| compound | case | method | remark | calculated mean energy of the minority-spin Ge p level in the gap relative to the VBM [eV] | calculated bottom of the minority-spin Ge p level in the gap above the valence band edge [eV] | calculated top of the minority-spin Ge p level in the gap above the valence band edge [eV] | filling of the minority-spin germanium p level in the gap [%] | Ge weight of the minority-spin Ge p gap level [%] |
|---|---|---|---|---|---|---|---|---|
| InAlP2 (P-4m2) with Ge on 3.12% of the P sites (6.8×10²⁰ cm⁻³) | ordered alloy, periodic array of neutral dopants, at the undoped r2SCAN lattice, no spin-orbit coupling | LAK on r2SCAN geometries | not checked against measurements | 0.66 | 0.60 | 0.80 | 0.0 | 28 |